First-principles data

crystal	symmetry	method	permittivity at 633 nm (ε1)	permittivity at 633 nm (ε2)
Ag<sub>2</sub>In<sub>3</sub>IrY<sub>3</sub>	P-62m	r²SCAN	4.3	18